3-atom indium cluster on the (111) surface of iridium (most stable flat-lying geometry) was studied in r2SCAN+rVV10, where its shortest In-In distance within the cluster equals 3.15 Å, its shortest distance to a surface Ir atom equals 2.68 Å, its net Bader charge on the cluster equals 1.37 e, its net Hirshfeld spin moment on the cluster equals 0.0 μB and its adhesion energy against the free cluster frozen in this shape (positive if bound) equals 8.20 eV.